Computed values

trigonal MgZrPd (space group No. 157), neutral point defect B_i, 27-atom supercell by r2SCAN+D3(BJ)+SOC (remark: doubtful: the average over energy may be far from the value at the Fermi level itself, and can even change the other way) => density of states within about 0.4 eV of the Fermi level 0.718 states/eV per atom
monoclinic La3Pt8Zn (space group No. 8) by r2SCAN => density of states within about 0.4 eV of the Fermi level 0.445 states/eV per atom
rhombohedral AgCu6 (space group No. 148), point defect Zn_Ag, 1/4 substitution by WC => density of states within about 0.4 eV of the Fermi level 0.285 states/eV per atom
rhombohedral Ti2W2C3 (space group No. 160), neutral point defect W_Ti (6-fold site), 28-atom supercell by HISS => density of states within about 0.4 eV of the Fermi level 0.256 states/eV per atom
AgCu2 (space group C2/m), Au substituting for Ag (13-fold site), 1 in 12 by r2SCAN (remark: doubtful: it relaxed to a cell whose proportions differ from the given one's by over 8%) => density of states within about 0.4 eV of the Fermi level 0.276 states/eV per atom
trigonal Ta3W2Mo4 (space group No. 164), point defect Ti_Ta (14-fold site), 1/12 substitution by r2SCAN+SOC => density of states within about 0.4 eV of the Fermi level 0.520 states/eV per atom
monoclinic Co3AlSi5 (space group No. 15) by PBEsol => density of states within about 0.4 eV of the Fermi level 0.481 states/eV per atom, shear modulus (Hill average) 62.53 GPa, Young's modulus (Hill average) 168.1 GPa, Poisson's ratio (Hill average) 0.344, longitudinal speed of sound in a polycrystal 7.292 km/s, transverse speed of sound in a polycrystal 3.553 km/s
ZrNbZn6 (space group P4/mmm), neutral Zn vacancy (next to 4 Nb and 8 Zn), 32-atom cell by PBEsol => density of states within about 0.4 eV of the Fermi level 0.600 states/eV per atom